DFT results

formula	functional	interfacial distance [Å]
cadmium (0001)/zirconium silicate (100) (zircon structure)	r2SCAN+rVV10	2.50
nickel monoaluminide (110)/calcium fluoride (111) (fluorite structure)	r2SCAN+rVV10	2.26
Pt3Sn(111) on Ta2C(01−11) (anti-CdI2 structure)	r2SCAN+rVV10	2.12
rhodium (001)/Si-ended lanthanum oxyorthosilicate (010) (X1 oxyorthosilicate structure)	r2SCAN+rVV10	1.83
titanium (0001)/nickel monosilicide (210) (MnP structure)	r2SCAN+rVV10	1.64
iridium (001)/lanthanum indate (010) (orthorhombic perovskite structure)	r2SCAN+rVV10	1.87
titanium aluminide (101)/hafnium silicate (100) (zircon structure)	r2SCAN+rVV10	1.68
Re(0001) on TiC(110) (rock salt structure)	r2SCAN+rVV10	1.41